compound, symmetry, system, theory, remark, ionisation energy [eV]
Zr4SnSe10, C2/m, "sheet, 1 layer", r2SCAN+D3(BJ), -, 6.07
Mg4SeTe3, R3m, "(11-20) surface, 4.5 Å film", HSEsol, -, 6.64
LuBiO2(11-20) surface, R-3m, 3.4 Å thick film, HSEsol, doubtful: this k-mesh is coarse for a metal, 4.05
CsOsNO3, Pnma, "(010) surface, 10.9 Å film", HISS+SOC, -, 8.48
In2AlAs3(10-10) surface, P6_3mc, 3.6 Å thick film, PBEsol, -, 5.14
Zn5SeTe4, Cm, "(010) surface, 8.5 Å film", HSE06, -, 5.84
BiSb3Te6(010) surface, P2_1/m, 4.3 Å thick film, HSE06, -, 5.34
Sb6S4Te5, C2/m, "sheet, 1 ML", rVV10, -, 5.60
Ga4Se3S, C2/m, "sheet, 3 layers", LDA, doubtful, 5.41
KCuTe(11-20) surface, P6_3/mmc, 11.0 Å thick film, BLYP, -, 3.69
KMnF3, -, "(100) film, around 9 angstroms thick, outermost fluorine swapped out for hydrogen", PBEsol, -, 3.75
Y2NiAs2, P63/mmc, "(11-20) surface, 6.1 Å film", r2SCAN, -, 3.87
Na2InGaSe4(100) surface, I-4, 6.7 Å thick film, r2SCAN, -, 5.59
CdI2, R-3m, "sheet, 2-layer", rVV10, -, 6.38
BaAu2SnS4(010) surface, I222, 3.8 Å thick film, HSE06, -, 6.42
CdZn4S3Se2(100) surface, I-4m2, 7.8 Å thick film, vdW-DF2, -, 5.83
Sn2PtS6, -, "Sn_S^{×} (next to 3 Sn) in a sheet, 27-atom host supercell", PBEsol, doubtful, 5.76
BeZn3SeTe3, Cm, "(010) surface, 6.2 Å film", r2SCAN, -, 5.75
CdZn3S3Se(010) surface, Cm, 5.9 Å thick film, PBEsol, -, 6.09
Ag3BrI2(010) surface, Imm2, 13.5 Å thick film, PBEsol, -, 5.82
KAuS3(001) surface, C2/c, 6.9 Å thick film, r2SCAN, -, 4.97
GaBiO4(010) surface, Cmmm, 10.1 Å thick film, v2-sregTM, -, 7.73
AcPtI, -, "Br_I in a sheet, 12.5% Br-doped", HSE06, -, 4.94
Ti2V2GaS8(110) surface, Imm2, 14.5 Å thick film, HSE06, -, 5.89
BaTa2O6(11-20) surface, P-31m, 10.7 Å thick film, r2SCAN, -, 7.42
double perovskite Sr2YTaO6(010) surface, -, 8.8 Å thick film, r2SCAN, -, 5.78
CdZnTe2(010) surface, Pmc2_1, 7.7 Å thick film, HSE12s, -, 5.77
Rb2NiSb2(100) surface, Cmcm, 14.7 Å thick film, HSE06, -, 3.30
AuInTe2(100) surface, P2_1, 6.8 Å thick film, r2SCAN, -, 5.55
Bi3Sb3S4Te5, P1, "sheet, 1 ML", rVV10, doubtful, 5.39
Zn5S4Te, I-4, "(100) surface, 4.3 Å film", PBEsol+D3, -, 5.52
Be3ZnCd2Se3Te3(10-10) surface, P31m, 6.1 Å thick film, PBEsol, -, 5.66